Computed values

PBEsol + Landauer transport run on Co at the symmetric (11-24)[1-100] tilt GB in Ru (hcp), dopant on Ru site, 1.55 dopant atoms/nm² (remark: the same calculation in r2SCAN missed its lab check on pure metals' clean boundaries; what a magnetic solute adds depends strongly on the functional; the functionals differ on the solute's moment; may not be converged; its magnetic state is unsure) finished: AR_↑ = 1.46 fΩ m², specific resistance for spin-down electrons = 1.46 fΩ m²
LDA + Landauer transport run on Co occupying Al sites at a symmetric tilt boundary in CsCl-type RuAl (Σ = 5, boundary plane (310), tilt axis [001]), solute coverage of 1.18 nm⁻² (remark: the same calculation in r2SCAN missed its lab check on pure metals' clean boundaries; the functionals differ widely on the added resistance; what a magnetic solute adds depends strongly on the functional; may not be converged) finished: AR_↑ = 4.48 fΩ m², specific resistance for spin-down electrons = 4.35 fΩ m²
r2SCAN + Landauer transport run on Co at the Σ5 (210)[001] symmetric tilt grain boundary in fcc Cu, dopant on Cu site, 1.17 dopant atoms/nm² (remark: this method missed its lab check on pure metals' clean boundaries; the solute hardly binds there; the solute's site lies off the boundary plane; the functionals differ widely on the added resistance; what a magnetic solute adds depends strongly on the functional; may not be converged) finished: AR_↑ = 0.286 fΩ m², specific resistance for spin-down electrons = 0.360 fΩ m²
r2SCAN + Landauer transport run on Ni at the Σ5 (310)[001] symmetric tilt grain boundary in fcc Rh, substituting for Rh, 1.09 solute atoms per nm² (remark: this method missed its lab check on pure metals' clean boundaries; what a magnetic solute adds depends strongly on the functional; the functionals differ on the solute's moment; may not be converged) finished: AR_↑ = 1.05 fΩ m², specific resistance for spin-down electrons = 1.04 fΩ m²